Computed values

Formula & Case & Functional & Remark & s-projected atomic spin population (PAW sphere) [electrons] & p-orbital spin population in the atom's PAW sphere [electrons] & on-site d spin population (PAW sphere) [electrons] \\
\hline
amorphous InGaZnO4 with a low mass density of 5.53 g cm⁻³ & In atom (neighbours O at 2.09, 2.10, 2.12, 2.14 and 2.18 Å; nearest metal Zn at 2.94 Å; 5.31 Å from the defect) at an O vacancy holding one H (charge 0; as H on metal; the missing O was bonded to 3 In and 1 Zn; nearest metals In at 1.8 Å, Zn at 2.2 Å, In at 2.5 Å, In at 2.7 Å and In at 2.8 Å) & HSE06 on r2SCAN geometries & a learned potential made the glass; it may ionize in a larger cell; this form is never the stable one in HSE06 & 0.005 & 0.003 & 0.001 \\